Simulation summary

- Ta2MoPd [P4/mmm, No. 123], (110) surface, 11.4 Å slab: r2SCAN+SOC surface energy σ 2.37 J/m²
- CsCl-type ScCo, (110) surface, 8.7 Å slab: DFT (LDA) (remark: doubtful: it includes the strain energy of another functional's geometry) surface energy σ 2.07 J/m²
- MgCN2 [I-42d], (110) surface, 12.6 Å film: CHGNet 0.3.0 (machine-learned potential) (remark: doubtful: the cells may differ in a second way, such as a distortion that only some of them made, so their differences needn't come from the stated change) surface energy σ 0.27 J/m²
- VCr8 [I4/mmm, No. 139], (100) surface, 4.2 Å slab: r2SCAN+rVV10 (remark: doubtful: it includes the strain energy of another functional's geometry) surface energy σ 2.49 J/m²
- MgZr2In [I4/mmm], (100) surface, 4.4 Å film: PET-OMat-S (machine-learned potential) surface energy σ 1.25 J/m²
- Sr2Ca2SbBiO [I4mm, No. 107], (100) surface, 9.5 Å slab: r2SCAN+rVV10 surface energy σ 1.05 J/m²
- YAg8 [I4/mmm, No. 139], (110) surface, 12.4 Å slab: r2SCAN+D3(BJ) (remark: doubtful: it includes the strain energy of another functional's geometry) surface energy σ 1.25 J/m²
- IrRhCo2 [I-4m2, No. 119], (100) surface, 7.2 Å slab: DFT-HSE06 (remark: doubtful: it includes the strain energy of another functional's geometry) surface energy σ 1.85 J/m²
- ScVO4 [P2/c], (010) surface, 15.6 Å film: r2SCAN+rVV10 surface energy σ 0.54 J/m²
- La2AsSe [P4/mmm, No. 123], (110) surface, 12.1 Å slab: DFT-r2SCAN surface energy σ 0.59 J/m²
- In2AlSb3 [Imm2, No. 44], (010) surface, 20.3 Å slab: DFT-PBEsol surface energy σ 0.45 J/m²
- MgHg2Zn2Se5 [I-4m2, No. 119], (100) surface, 4.2 Å slab: r2SCAN+D4 surface energy σ 0.36 J/m²
- InAl4N5 [I-4], (100) surface, 10.6 Å film: HISS (remark: doubtful: it includes the strain energy of another functional's geometry) surface energy σ 3.79 J/m²
- Pd4Au3Sn2 [C2/m, No. 12], (010) surface, 4.1 Å slab: DFT-PBEsol surface energy σ 1.25 J/m²
- Ni2Zn2Ge [P-3m1, No. 164], (10-10) surface, 6.8 Å slab: MACE-MPA-0 (machine-learned potential) surface energy σ 1.44 J/m²
- CaMg2Y3 [P4/mmm, No. 123], (110) surface, 10.6 Å slab: DFT-PBEsol surface energy σ 0.92 J/m²
- YIrZn [Cmcm, No. 63], (100) surface, 6.2 Å slab: PET-OMAD-S (machine-learned potential) surface energy σ 1.53 J/m²
- KScSe2 [R3m, No. 160], (11-20) surface, 5.9 Å slab: r2SCAN+SOC (remark: doubtful: it includes the strain energy of another functional's geometry) surface energy σ 0.61 J/m²
- CaPdAgSi2 [I-4m2, No. 119], (100) surface, 10.5 Å slab: DFT-PBEsol surface energy σ 1.23 J/m²
- Ta3Ru4Al [R-3m, No. 166], (11-20) surface, 4.4 Å slab: r2SCAN+rVV10 (remark: doubtful: it includes the strain energy of another functional's geometry) surface energy σ 2.67 J/m²
- RuAl8 [I4/mmm, No. 139], (001) surface, 7.8 Å slab: HSE12s (remark: doubtful: it includes the strain energy of another functional's geometry) surface energy σ 1.24 J/m²
- Hf4NiSi [P4/mcc, No. 124], (101) surface, 4.0 Å slab: DFT-HSE06 (remark: doubtful: it includes the strain energy of another functional's geometry) surface energy σ 2.03 J/m²
- TiV2C2 [Immm, No. 71], (010) surface, 6.0 Å slab: DFT-HSE06 (remark: doubtful: it includes the strain energy of another functional's geometry) surface energy σ 2.41 J/m²
- α-Co2Si, (110) surface, 4.4 Å slab: DFT-r2SCAN surface energy σ 2.38 J/m²
- ZnSiO3 [Pnc2, No. 30], (010) surface, 7.2 Å slab: DFT-r2SCAN surface energy σ 0.69 J/m²
- YbCeSe3 [Cmcm, No. 63], (110) surface, 11.4 Å slab: PET-OMat-S (machine-learned potential) surface energy σ 0.68 J/m²
- Li3NdBi2 [P-3m1, No. 164], (10-10) surface, 8.1 Å slab: PBEsol+SOC surface energy σ 0.86 J/m²
- YAuBi2 [P4/nmm, No. 129], (100) surface, 9.2 Å slab: DFT-PBEsol surface energy σ 0.76 J/m²
- Fe3Pt4Ni2 [C2/m], (100) surface, 7.8 Å film: DFT-PBEsol surface energy σ 2.39 J/m²
- BaIrNiSi2 [I-4m2, No. 119], (100) surface, 4.0 Å slab: r2SCAN+rVV10 surface energy σ 1.45 J/m²
- TaRh2Al [P4/mmm, No. 123], (110) surface, 8.1 Å slab: DFT-HSE06 (remark: doubtful: it includes the strain energy of another functional's geometry) surface energy σ 2.61 J/m²
- NbMo [P4/nmm, No. 129], (100) surface, 6.8 Å slab: DFT-HSE06 (remark: doubtful: it includes the strain energy of another functional's geometry) surface energy σ 2.93 J/m²